First-principles data

compound, functional, interface energy [J/m²]
Tl on ZnTe(110), r2SCAN meta-GGA, 0.19
PdCu3/α-Ga2O3(11-20) Schottky contact, r2SCAN meta-GGA, 2.11
AuZn on SiGe(110), r2SCAN meta-GGA, 0.72
TaSi2/Ge(111) Schottky contact, r2SCAN meta-GGA, 2.02
CrB on ZnO(0001), r2SCAN meta-GGA, 1.73
W5Si3 on c-BN(110), r2SCAN meta-GGA, 3.90
SnP3/6H-SiC(000-1) Schottky contact, r2SCAN meta-GGA, 1.61
AuSn/3C-SiC(001) Schottky contact, r2SCAN meta-GGA, 1.30
TaPd3/4H-SiC(000-1) Schottky contact, r2SCAN meta-GGA, 1.39
Tb/InAlP2(110) Schottky contact, r2SCAN meta-GGA, -2.81
VB2 on InGaP2(001), r2SCAN meta-GGA, 1.64
MoP on AlN(10-10), r2SCAN meta-GGA, 2.72
RuAl/AlP(110) Schottky contact, r2SCAN meta-GGA, 0.93
Ti3SiC2 on CdS(10-10), r2SCAN meta-GGA, -1.55
RuSb/AlGaN2(0001) Schottky contact, r2SCAN meta-GGA, 1.67
ScPt/ZnTe(001) Schottky contact, r2SCAN meta-GGA, 0.32
Y/Ga2AsP(110) Schottky contact, r2SCAN meta-GGA, -3.77
ScGe/AlN(0001) Schottky contact, r2SCAN meta-GGA, 1.81
Re3B/c-BN(001) Schottky contact, r2SCAN meta-GGA, 4.65
Hf2Au/diamond(110) Schottky contact, r2SCAN meta-GGA, 2.75
CuGa2/AlN(0001) Schottky contact, r2SCAN meta-GGA, 1.38
Ni2B/diamond(111) Schottky contact, r2SCAN meta-GGA, 3.69
ZrOs/c-BN(110) Schottky contact, r2SCAN meta-GGA, 3.30
Ru2B3/AlGaAs2(001) Schottky contact, r2SCAN meta-GGA, 1.32
VGe2/GaSb(110) Schottky contact, r2SCAN meta-GGA, 1.18
V3Sn/O-terminated diamond(110) Schottky contact, r2SCAN meta-GGA, -3.61
Ti3Cu4/GaP(001) Schottky contact, r2SCAN meta-GGA, -0.41
NbGa3/Si(001) Schottky contact, r2SCAN meta-GGA, 0.94
VPt/4H-SiC(0001) Schottky contact, r2SCAN meta-GGA, 1.32
"Rh2Si/Si(001) Schottky contact, with Te segregation", r2SCAN meta-GGA, 0.51
ScAg4/6H-SiC(0001) Schottky contact, r2SCAN meta-GGA, 1.29
Hf on β-Ga2O3(010), r2SCAN meta-GGA, -3.23